Calculated properties

4H-SiC, carbon-site iron (FeC), 4H, Fe_C(k), q = +2, 2 unpaired spins, relaxed off-center, no phonon–carrier scattering, n$_{def}$ = 1×10²⁰ cm⁻³, orientational average; PBEsol (partly with r2SCAN force constants) + T-matrix and Boltzmann transport (remark: the same calculation in r2SCAN missed its lab check on dopants that give free carriers; the defect's scattering is probably a little low; leaves out scattering by the defect's spin or reorientation; may not be converged in the phonon mesh; from a small supercell, whose images affect the defect strongly; rough, as it relaxed to another structure than r2SCAN's; that move may be an artifact of one k-point; sensitive to a small gap between the defect's levels); reduction in lattice thermal conductivity at room temperature: 73 %; increase in thermal resistivity at room temperature: 6.3 m K/kW
W at the Σ5 (210)[001] symmetric tilt grain boundary in fcc Rh, substituting for Rh, 1.24 solute atoms per nm²; r2SCAN + Landauer transport (remark: this method missed its lab check on pure metals' clean boundaries; may not be converged); segregation-induced change in GB specific resistance: 0.053 fΩ m²; AR: 0.362 fΩ m²; electron reflection coefficient R (mean): 46.0 %; specific Landauer conductance (per unit area): 1.272 ×10¹⁵ S/m²
InGaZnO$_{4}$ (amorphous, 6.9 surface OH per nm²), Al atom (bonded to 3 C, and to O of the surface) of intact adsorbed AlMe3, adsorbed at a surface density of 0.86 × 10¹⁴ per cm²; HSE06 ΔSCF on r2SCAN+rVV10 geometries (remark: its lab check passed, but had no case like this; one small patch, and a learned potential made the glass; the surface is metastable, as it has a lower form; its calibration, in a metal, may not carry over; at best metastable, as a reacted form is lower); Al 2p3/2 binding energy (referenced to the vacuum level of the adsorbate-free surface, calibrated to one measured line): 76.96 eV
SiH$_{3}$SiH(ads) → SiH$_{3}$(ads) + SiH(ads) on hexagonal MoSi$_{2}$(10$\bar{1}$1) (Si termination); harmonic transition-state theory on r2SCAN+rVV10//rev-vdW-DF2 (remark: the same calculation in rev-vdW-DF2 missed its lab check on barriers; an earlier saddle may be higher); common logarithm of the rate constant of the back reaction in s⁻¹ per site, at 300 °C and unit coverages: 3.1
Y$_{2}$BiO$_{2}$ (I4/mmm), r2SCAN lattice parameters and atomic positions; r2SCAN+SOC; ballistic conductance per unit area across the (001) plane: 0.0216 ×10¹⁵ S/m²; ballistic conductance per unit area across the (100) plane: 0.284 ×10¹⁵ S/m²; ballistic conductance per unit area across the (110) plane: 0.349 ×10¹⁵ S/m²; ballistic conductance per unit area across the (101) plane: 0.273 ×10¹⁵ S/m²; ballistic conductance per unit area across the (111) plane: 0.342 ×10¹⁵ S/m²
an O vacancy near the interface of amorphous Al2O3 on amorphous InGa3Zn2O8, 4.2 Å into the amorphous Al2O3 from interface 1, at a site bonded to 4 Al; HSE (remark: one site in one model); integrated spin density in charge state +2: 0.00 μ_B; R$_{min}$(Al-Al) across the vacancy (charge +2): 3.15 Å
cleavage of hydrogen from surface-bound CH$_{2}$, with CH and H both staying adsorbed, on TaSi$_{2}$(10$\bar{1}$2) terminated by silicon; harmonic transition-state theory on RPBE//rev-vdW-DF2 (remark: the surface itself rearranges); log10 of the forward rate coefficient in s⁻¹ at 200 °C: 8.2; log10 of the forward rate coefficient in s⁻¹ at 300 °C: 9.1; log10 of the forward rate coefficient in s⁻¹ at 400 °C: 9.6
bare tungsten(110), Mo(C6H6)2 adsorbed on a full inhibitor layer of aniline (bound by aniline → C6H6N* + ½ H2; 2.0 per nm²), less one molecule per cell,, slab cell with a surface area of 1.48 nm²; r2SCAN+rVV10; shortest adsorbate–surface C–W distance (C of the adsorbate, W of the surface): 2.18 Å; shortest adsorbate–surface Mo–W distance (Mo of the adsorbate, W of the surface): 2.55 Å; precursor Mo height relative to the top of the undisturbed layer (highest heavy atom): -0.3 Å; net charge of the adsorbed molecule by Bader charge analysis: -2.06 e
free-standing (111) slab of polar orthorhombic (Pca21) HfO$_{2}$ with 5 cation layers, c-axis polarization, 1×2 surface periodicity, positive face gaining and negative face losing 1 O²⁻ per 90 Å²; r2SCAN on r2SCAN+rVV10 geometries (remark: not checked against measurements); E$_{surf}$ (mean of both faces): 1.44 J m⁻²; total energy relative to the bulk m-phase (P21/c): 465.0 meV per cation; polymorph energy of the bulk from which the slab was cut, measured from the monoclinic (P21/c) bulk: 61.7 meV per cation; total-energy difference from the pristine slab per charge pair introduced at the surfaces (negative = stabilizing): -0.707 eV; vacuum level difference between the polar faces (positive minus negative): 0.25 eV
diamond cubic Si (Fd$\bar{3}$m), gold-carbon pair (AuSi–CSi), charge 0, spin 1/2, about Cs symmetry, nucleus: Si with 4 Si at 2.35 to 2.37 Å, 3.88 Å from the atom with the most spin, mean of 2 alike; r2SCAN on HSE06 geometries (remark: the isotropic part lacks core polarization); Si-29 contact hyperfine constant: -28.1 MHz; A$_{dip}$(²⁹Si) (A∥ = A$_{iso}$ + 2A_dip): -4.77 MHz
the gas-phase dissociation TiF2(NMe2) → TiF2 + NMe2; r2SCAN-D4//ωB97X-D3(BJ) (remark: not checked against measurements); bond strength (BDE, 0 K): 3.66 eV
amorphous multicomponent oxide with In, Ga and Zn cations in a mole ratio of 1:2:1, Ga atom (bonded to 5 O; 3.88 Å from the defect) at interstitial H (charge -1; as a hydroxyl; nearest metals Ga at 2.5 Å, Ga at 2.6 Å, Ga at 2.6 Å, In at 2.7 Å and Ga at 3.4 Å); LAK on r2SCAN geometries (remark: such values missed their lab check; a learned potential made the glass; metals trap two of the electrons, and in HSE06 such forms are almost never as stable as charge +1; includes a lasting rearrangement of the glass; the sign means little, as η is near 1); ⁷¹Ga quadrupolar coupling constant C_Q: 10.1 MHz
reaction Zn(N(CH3)2)(C2H5)* → Zn(C2H5)* + N(CH3)2* on Mo(110); harmonic transition-state theory on optB88-vdW//rev-vdW-DF2 (remark: the same calculation in rev-vdW-DF2 missed its lab check on barriers; only an estimate, as no saddle converged); log10 of the forward rate coefficient in s⁻¹ at 200 °C: 10.3; log10 of the forward rate coefficient in s⁻¹ at 300 °C: 10.6; log10 of the forward rate coefficient in s⁻¹ at 400 °C: 10.8; common logarithm of the rate constant of the back reaction in s⁻¹ per site, at 300 °C and unit coverages: 7.0; log10 of the reactive sticking probability at 300 °C: 0.0
surface reaction Ti(NH)I$_{3}$* + H* ⟶ Ti(NH)I$_{2}$* + HI* on the N/Ti-terminated TiN(100) slab; RPBE//rev-vdW-DF2 (remark: this method puts whole depositions too far uphill); Δ$_{r}$E for separately adsorbed species: 1.32 eV
sphalerite-structure Al$_{0.75}$Sc$_{0.25}$N:Y (16.7 at.% of cations), σ = 0, single SQS configuration, Al$_{28}$Sc$_{12}$Y$_{8}$N$_{48}$; r²SCAN (remark: not checked against measurements); lattice parameter a: 4.639 Å
bare ruthenium(0001), (1-ethyl-1,4-cyclohexadiene)(ethylbenzene)ruthenium adsorbed on a full inhibitor layer of butanal (bound by butanal → C4H7O* + ½ H2; 3.8 per nm²), slab cell with a surface area of 1.57 nm²; transition-state theory on optB88-vdW//r2SCAN+rVV10 (remark: not checked against measurements; with estimated vibrations); activation energy for molecular desorption from the Arrhenius equation at 250 °C: 0.97 eV; lg(k$_{des}$/s⁻¹), molecular desorption, T = 150 °C: 7.5; lg(k$_{des}$/s⁻¹), molecular desorption, T = 250 °C: 9.7; lg(k$_{des}$/s⁻¹), molecular desorption, T = 350 °C: 11.2
perovskite-type SrTiO$_{3}$ in which calcium replaces 6 of the strontium atoms in 8 formula units, one stress-free SQS supercell, P42mc symmetry, a$_{pc}$ ≤ b$_{pc}$ ≤ c$_{pc}$; GGA-PBEsol (remark: the same calculation in PBEsol on the r2SCAN+rVV10 structure missed its lab check); electronic contribution to the permittivity along a: 6.06; ε^∞_bb: 6.06; high-frequency relative permittivity parallel to the c axis: 5.63
w-AlN, aluminum-site indium (InAl), uncharged defects, mean over crystal directions; HSE06 (partly with r2SCAN force constants) + T-matrix and Boltzmann transport (remark: the same calculation in r2SCAN missed its lab check); defect concentration at which κ$_{latt}$(300 K) is 10% below its defect-free value: 2.6e+18 per cm³; defect concentration at which κ$_{latt}$(300 K) is 50% below its defect-free value: 5.8e+19 per cm³
zinc-blende BP (F-43m), F on P's site, neutral, F relaxed off the site; r2SCAN + T-matrix and Boltzmann transport (remark: this method missed its lab check); defect concentration at which κ$_{latt}$(300 K) is 10% below its defect-free value: 1.6e+18 per cm³; defect concentration at which κ$_{latt}$(300 K) is 50% below its defect-free value: 2.8e+19 per cm³
SiO$_{2}$ (P3$_{1}$21), α-quartz structure, uniaxial tension along [10$\bar{1}$$\bar{1}$], all other stress components relaxed; r²SCAN (remark: the indices depend on the axes' setting, which may be turned 180° about c from the usual one); Si-O bond length (most elongated bond of this type) under a tensile strain of 0%: 1.613 Å; Si-O bond length (most elongated bond of this type) under a tensile strain of 1%: 1.615 Å; Si-O bond length (most elongated bond of this type) under a tensile strain of 2.5%: 1.618 Å; Si-O bond length (most elongated bond of this type) under a tensile strain of 3.8%: 1.621 Å; Si-O bond length (most elongated bond of this type) under a tensile strain of 4.4%: 1.622 Å; Si-O bond length (most elongated bond of this type) under a tensile strain of 4.7%: 1.622 Å
α-Mg, r2SCAN lattice parameters and atomic positions; r²SCAN; a-axis ρ₀λ figure of merit in the constant-mean-free-path approximation: 10.9 ×10⁻¹⁶ Ω m²; ρ₀λ product along c (constant mean free path approximation): 9.73 ×10⁻¹⁶ Ω m²; ρ×λ figure of merit (constant mean free path, from the isotropic average of the conductivity tensor): 10.5 ×10⁻¹⁶ Ω m²
atomic Al adsorbed on Al-terminated γ-TiAl(110); rev-vdW-DF2 (remark: this method missed its lab check); formation energy against Al(s): 0.23 eV
gas-phase dissociative ionization e⁻ + HfCpF2 → HfCpF + F⁺ + 2 e⁻; ωB97M-V//ωB97X-D3(BJ) (remark: not checked against measurements; spin-contaminated); E$_{th}$ (thermochemical, 0 K): 24.12 eV
splitting of Si(CH$_{3}$)$_{3}$* into co-products Si(CH$_{3}$)$_{2}$* and CH$_{3}$* on the (111) face of iridium; rev-vdW-DF2 (remark: not checked against measurements); Δ$_{r}$E for separately adsorbed species: -0.51 eV
amorphous multicomponent oxide with In, Ga and Zn cations in a mole ratio of 3:1:2, O atom (bonded to 1 In, 1 Ga and 2 Zn; to 1 In, 1 Ga and 1 Zn without the defect; 2.76 Å from the defect) at interstitial H (charge +1; as a hydroxyl; nearest metals Zn at 2.3 Å, Zn at 2.4 Å, In at 2.6 Å, In at 2.6 Å and In at 2.8 Å); r²SCAN (remark: not checked against measurements; a learned potential made the glass; without the cell's charged background, about 0.2 eV higher per unit of positive charge; with the core hole its sign may differ); initial-state O 1s binding energy relative to the average for oxygen in the defect-free film: -0.16 eV; O 1s binding energy shift without final-state effects, relative to the same atom in the absence of the defect: -0.23 eV
Aurivillius-phase SrBi$_{2}$Ta$_{2}$O$_{9}$ (Cmc2$_{1}$), bismuth-site gallium (GaBi); DD-RSH-CAM (remark: a further charge may be stable; a charge may not be stable); highest thermodynamically stable charge state: 0.00 e
gas-phase reaction SeCl(NCO) → SeCl + NCO; r2SCAN-D4//PBE0-D3(BJ) (remark: not checked against measurements); ΔH$_{diss}$(298 K) of the bond: 235.7 kJ/mol
dissociation of Si$_{2}$H$_{6}$* into SiH$_{3}$SiH$_{2}$* and H* on the Si-terminated C54 TiSi$_{2}$(111) surface precovered with 10.3 Cl atoms/nm², lateral cell area: 1.36 nm²; harmonic transition-state theory on RPBE//rev-vdW-DF2 (remark: the layer has a lower arrangement that the search missed; the barrier may be too high, as the path starts above the reactants' lowest state; the surface itself rearranges; counts from the reactant's rearranged layer; the top may be too high, as its layer is in a higher form than the reactant's; may include a further rebuilding of the surface); log10 of the reactive uptake coefficient at 300 °C, excluding site blocking by the layer: -26.1
β-Si$_{3}$N$_{4}$ (P6$_{3}$/m), $\mathrm{Be_{i}}$ diffusion, path: the lowest for long-range travel along one line, charge +2; r²SCAN (remark: a rival form or path lies close; not checked against measurements); diffusion barrier at -1.5% volume change under isotropic (hydrostatic) strain: 0.236 eV; diffusion barrier at +1.5% volume change under isotropic (hydrostatic) strain: 0.412 eV; hopping barrier for (001) biaxial strain of -2%: 0.224 eV; hopping barrier for (001) biaxial strain of +2%: 0.434 eV; lowest migration barrier over all orientations with uniaxial stress along [100] giving -1% strain: 0.294 eV; lowest migration barrier over all orientations with uniaxial stress along [100] giving +1% strain: 0.344 eV
HfO$_{2}$ (polar orthorhombic Pca2₁) doped with Y on 6.25% of the cation sublattice and charge-balanced by vacancies on 1.56% of O sites, (001) film, -3% biaxial strain, Hf$_{30}$Y$_{2}$O$_{63}$ SQS cell, single domain, axis 1 = long axis, axis 3 ∥ P (fluorite reference); GGA-PBEsol (remark: not checked against measurements); C$_{11}$: 454 GPa; C$_{22}$: 387 GPa; C$_{33}$: 425 GPa; C$_{23}$: 157 GPa; C$_{13}$: 153 GPa; C$_{12}$: 215 GPa
H_O (one H on an O site) in amorphous In-Ga-Zn oxide with In:Ga:Zn = 1:4:1, charge: 0, H–Ga bond: 1.64 Å, H–In bond: 2.20 Å, nearest O to H: 2.59 Å; r²SCAN (remark: a learned potential made the glass); net atomic charge of H from Bader analysis: -0.46 e
asymmetric 50.1° grain boundary (2 -3 0)/(-2 8 -7) (Σ39) in fluorite CoSi2; RPBE (remark: not checked against measurements; a lower structure may exist); grain boundary energy: 1.12 J m⁻²